Computed values

vdW-DF gives ReSnTeS2Se [Cm, monoclinic] (-1.5% biaxial strain in the (010) plane) a near-Fermi-level density of states (DOS, window half-width ≈ 0.4 eV) of 0.404 states/eV per atom.
r²SCAN+D3(BJ) predicts that ordered TaSe0.25S2.75 [Pm, monoclinic] (+2% biaxial strain in the (010) plane, other dimensions held) has a computed band gap of 0.00 eV.
PBEsol gives Mn2Co3Sn [P-3m1, trigonal] a mean atomic volume of 12.3 Å^3/atom.
PBEsol gives Sr2CdH6 [P-3m1] a computed band gap of 0.75 eV.
HSE06+D3 predicts that WMo2Se4Te2 [P3m1, trigonal] (+2.4% uniaxial strain along [11-20]) has a computed band gap of 0.75 eV.
PBEsol predicts that FeCo4Cu3 [Pmmm, orthorhombic] (+1% biaxial strain in the (100) plane) has a near-Fermi-level density of states (DOS, window half-width ≈ 0.2 eV) of 0.990 states/eV per atom, a spin polarization near the Fermi level of -64.44 %, a largest single-site spin moment (m_max) of 2.590 μ_B, a total energy per atom referenced to zero strain of 1.380 meV/atom and a mean in-plane stress σ_∥ (positive = tensile) of 1.837 GPa.
PBEsol predicts that NiMo2Si2 [C2/m, monoclinic] (-1% uniaxial strain along [001]) has a mean atomic volume of 13.1 Å^3/atom.
PBEsol predicts that Mo4GaTe4Se4 [F-43m, cubic] (-0.75% biaxial strain in the (001) plane) (remark: doubtful: the smearing may have much effect on the result) has a spin polarization near the Fermi level of -5.24 % and a largest single-site spin moment (m_max) of 0.134 μ_B.
PBEsol gives inverse spinel Mg2TiO4 [Imma] (+3% biaxial strain in the (010) plane, other dimensions held) (remark: doubtful) a direction-averaged hole mass m_h (harmonic mean) of 1.211 m0.
PBEsol gives Sr2RuSnO6 [P4/mmm, tetragonal] a net spin moment of 0.06 μB per atom.
MACE-MPA-0 (machine-learned potential) gives BaSrSnO4 [Cmcm] a K_0 of 102 GPa.
PBEsol predicts that ordered Mg0.5Zn0.5Co2S4 [F-43m, cubic] (-3% biaxial strain in the (111) plane) has a total energy per atom referenced to zero strain of 19.69 meV/atom and a mean in-plane stress σ_∥ (positive = tensile) of -6.646 GPa.
PBEsol predicts that Ba2PtF6 [I4/mmm, tetragonal] (remark: doubtful: a missing or small moment may come from starting with too little spin, or none) has an E_form of -2.78 eV/atom.
r2SCAN predicts that Nb3Al [P4/mmm, tetragonal] (+4.5% shear strain between [110] and [001]) (remark: doubtful) has an average v_F of 3.515 10⁵ m/s.
PBEsol predicts that Fe2CoPt2Ni3 [Pmmm, orthorhombic] (at 8 GPa) has a mean atomic volume of 11.6 Å^3/atom.
GAM gives Sr3RuO6 [C2/m] (remark: doubtful: it includes the strain energy of another functional's geometry) an E_form of -1.75 eV/atom.
PBEsol predicts that PbTe2 [I4/mcm, tetragonal] has a C33 of 53.46 GPa, a C44 of 23.95 GPa, a VRH Poisson's ratio of 0.325, a longitudinal sound velocity v_l (polycrystalline) of 2.921 km/s, an aggregate shear-wave velocity V_S of 1.487 km/s and a Debye temperature Θ_D from the average sound velocity of 156.1 K.
PET-MAD-S 1.6 (machine-learned potential) gives Ca3Au2Zn2Sb4 [P-3m1, trigonal] a C44 of 16.20 GPa, a VRH Poisson's ratio of 0.304, a longitudinal sound velocity v_l (polycrystalline) of 3.498 km/s, an aggregate shear-wave velocity V_S of 1.857 km/s and a Debye temperature Θ_D from the average sound velocity of 208.9 K.
HSE06 gives a two-dimensional (2D) nanosheet of ZrSnSSe3 (-1% uniaxial strain in its plane, at right angles to a shortest lattice vector) a computed minimum vertical band gap of 1.261 eV.
PBEsol+DMFT predicts that NiCuH6 [R-3] has a largest long-lived d-shell local moment in the paramagnetic state of 0.034 μ_B, a largest instantaneous d-electron local moment of 0.896 μ_B and a quasi-particle mass in units of the bare band mass of 1.027.
r²SCAN+rVV10 predicts that Br [Cmce, orthorhombic] (at 4 GPa) has an effective mass of electrons of 3.10 m0.
SOGGA predicts that TiNb2WCo2 [I4mm, tetragonal] has a near-Fermi-level density of states (DOS, window half-width ≈ 0.4 eV) of 1.117 states/eV per atom.
r2SCAN predicts that Y2Pt3PdZn2 [P3m1, trigonal] has a density ρ of 11.20 g/cc, an average nearest-neighbor distance of 2.697 Å, an a-axis lattice constant of 4.364 Å, a cell length c of 8.993 Å and a mean Zn-site bond distance (CN = 6) of 2.627 Å.
TPSS predicts that bcc Fe [Im-3m] (-2.4% uniaxial strain along [111]) has a near-Fermi-level density of states (DOS, window half-width ≈ 0.2 eV) of 0.847 states/eV per atom, an average v_F of 4.298 10⁵ m/s, a spin polarization near the Fermi level of 44.02 % and a largest single-site spin moment (m_max) of 2.269 μ_B. When unstrained Fe (bcc, Im-3m) is measured, the ordered moment is 2.2 μB (for Fe, 0 K, neutron diffraction).
r2SCAN predicts that ordered InTe0.5Se0.5 [P-3m1, trigonal] has a computed band gap of 0.62 eV.
BEEF-vdW predicts that LuGaO3 [Pm-3m] has an effective mass of electrons of 0.52 m0.
OFR2 predicts that Pt3NiSe8 [R-3m, rhombohedral] has a near-Fermi-level density of states (DOS, window half-width ≈ 0.4 eV) of 0.225 states/eV per atom.
PET-OMat-S (machine-learned potential) gives Sr2ZrTaO6 [Fm-3m, cubic] (-0.5% uniaxial strain along [110]) a total energy per atom referenced to zero strain of 0.179 meV/atom and a uniaxial tensile stress (negative in compression) of -0.787 GPa.
rev-vdW-DF2 gives HfNbSnS6 [Cm, monoclinic] a near-Fermi-level density of states (DOS, window half-width ≈ 0.2 eV) of 0.290 states/eV per atom.
r²SCAN+rVV10 predicts that Cu2MoSe4 [Ama2, orthorhombic] has a near-Fermi-level density of states (DOS, window half-width ≈ 0.4 eV) of 0.483 states/eV per atom and an E − E(I-42m ordering) of 217.4 meV/atom.
HSE06 predicts that a two-dimensional (2D) nanosheet of ordered W0.5Mo0.5S1.5Se0.5 (-1% uniaxial strain in its plane, at right angles to a shortest lattice vector) has a computed band gap of 2.19 eV.
TASK predicts that LiPbBr3 [Pm-3m, cubic] has an effective mass of electrons of 0.23 m0.